| compound | symmetry | functional | result |
|---|---|---|---|
| Ta2ZrWC2 | P3m1 | MS-B86bl | volume 14 Å³/atom |
| NbW | No. 65 | DFT-PBEsol | electron-phonon coupling constant λ 0.273; electrons' mean free path at 300 K 16.27 nm |